Calculated properties

| compound | symmetry | method | bulk modulus [GPa] |
|---|---|---|---|
| Ga<sub>4</sub>GeSb<sub>2</sub>Se | I-42m, #121 | DFT (r2SCAN) | 55 |
| Y<sub>4</sub>CI<sub>5</sub> | C2/m, #12 | r2SCAN+rVV10 | 32 |
| Ti<sub>5</sub>VRh<sub>6</sub> | Immm, #71 | DFT (r2SCAN) | 205 |
| K3As2Te4 | P21/c | DFT (r2SCAN) | 10 |
| CdZn4O5 | Cmc21 | DFT (r2SCAN) | 140 |
| GdScO<sub>2</sub> | R-3m, #166 | DFT (r2SCAN) | 150 |
| CeMg<sub>2</sub>Rh<sub>3</sub> | P-3m1, #164 | DFT (r2SCAN) | 125 |
| CrB-type ZrAl | - | DFT (r2SCAN) | 115 |